{"compound": "TiTa3O8", "space_group": "P2/m", "method": "PET-OMat-S (machine-learned potential)", "volume [Å³/atom]": 11.7}